| Formula | Space group | System | Functional | Remark | Result |
|---|---|---|---|---|---|
| ordered W₀.₇₅Mo₀.₂₅S₂ | Imm2, No. 44 | - | GFN1-xTB (tight binding) | - | hole effective mass mh* harmonically averaged over directions 0.753 m_e |
| hexagonal close-packed elemental silver | - | +3% biaxial strain in the (0001) plane | PBEsol | - | out-of-plane strain normal to (0001) -2.292 % |
| double perovskite barium indium tantalate | - | - | PBEsol | - | average volume per atom 14.2 Å3/atom |
| rock-salt hafnium mononitride | Fm3̄m, No. 225 | -2.4% biaxial strain in the (001) plane | PBE | - | lowest q = 0 optical phonon frequency ν_opt (minus sign if imaginary) 459.4 cm^-1 |
| Li₂CdSi | P6̄m2, No. 187 | - | SCAN | - | average volume per atom 18.0 Å3/atom |
| ordered Hf₀.₅Ti₀.₅O₂ | P4/mmm, No. 123 | - | r2SCAN | without LO-TO splitting | highest-frequency Γ mode without LO–TO splitting 716 cm^-1 |
| AgCu₅Sn₂ | Pm, No. 6 | +1% biaxial strain in the (100) plane | optB88-vdW | - | electronic DOS in a window of about ±0.4 eV centered on the Fermi energy 0.255 states/eV per atom |
| ordered Zr₀.₅Ti₀.₅O₂ | I4̄m2, No. 119 | +2.4% uniaxial strain along [110], other dimensions held | PET-OMAD-S (machine-learned potential) | - | ΔE vs. the undeformed cell 5.891 meV/atom; uniaxial stress σ (positive in tension) 6.090 GPa |